Computed values

Within DFT-r2SCAN, CuLa<sub>5</sub>GeS<sub>4</sub> in R3m, no. 160 is found to have a volumetric mass density of 5.86 g/cm^3, a decomposition energy (negative if stable) of 4 meV atom⁻¹, a cohesive energy (E<sub>coh</sub>) of 5.55 eV atom⁻¹ and a DOS(E<sub>F</sub>) of 0.48 per eV per atom.
LiPdH3 in Pm-3m was studied in DFT-r2SCAN, where its enthalpy of formation equals -0.30 eV atom⁻¹.